Task: estimate the r2SCAN meta-GGA result for a Ga atom (bonded to 4 O; 3.42 Å from the defect) at an O vacancy (charge 0; the missing O was bonded to 3 Ga; nearest metals Ga at 1.5 Å, Ga at 1.6 Å, Ga at 2.3 Å, Ga at 3.4 Å and Ga at 3.4 Å) in amorphous Ga-Zn oxide (Ga:Zn = 5:1) (remark: not checked against measurements; a learned potential made the glass; with the core hole its sign may differ).
Answer: ΔE_B(Ga 1s, initial state) with respect to the pristine-film Ga average 0.08 eV and initial-state contribution to the Ga 1s binding energy shift, referenced to the same atom with no defect present 0.08 eV